{"compound": "Sr₂CuP₂O₈", "space_group": "C2/m, monoclinic", "system": "point defect Ge_P, 1 in 4", "method": "HSE06", "remark": "not the ground state; doubtful", "calculated max. energy gap near EF [eV]": 2.178}